Task: estimate the r²SCAN result for Mg3ZrCd4 [P4/mmm].
Answer: orbital-resolved DOS at EF for Zr 4d (eV⁻¹ per Zr atom) 1.12 and orbital-resolved DOS at EF for Cd 4d (eV⁻¹ per Cd atom) 0.009